Computed values

With r2SCAN+D3(BJ), we obtain for S2SeTeW2 (Imm2) an enthalpy of formation of -0.62 eV atom⁻¹.

With DFT (PBEsol), we obtain for Ga substituting for B in NiB (C2/c) (1 in 16) a DOS near E_F (about ±0.4 eV) of 0.453 states/eV per atom.

With DFT (PBEsol), we obtain for Ba2Sr2Zn (001) (I4/mmm) (13.4 Å slab) a DOS near E_F (about ±0.2 eV) of 1.159 states/eV per atom.

With GAM, we obtain for As8Ge3Hg2Mg2Pb (C2) a V/N of 28.4 A^3/atom.

With rVV10, we obtain for Pt3S3Se2Te (Cm) a longitudinal sound speed in the polycrystalline material of 3.276 km s⁻¹, a transverse sound velocity v_t of the polycrystalline aggregate of 1.893 km s⁻¹ and a Debye temperature (elastic) of 224.2 K.

With DFT (PBEsol), we obtain for MgSr5 (10-10) (R32) (4.0 Å slab) a surface formation energy of 0.43 J m-2.

Calculations on a rhenium-for-zinc substitution (Re(Zn)) in chalcopyrite-type zinc tin antimonide (1/8 substitution) with hybrid DFT (HSE06) (remark: doubtful: it includes the strain energy of another functional's geometry) yield a substitution energy E_sub of 3.44 eV.

Calculations on Pt5Ti4Zn (101) (P4/mmm) (11.1 Å slab) with DFT (PBEsol) yield a calculated band-gap energy of 0.00 eV.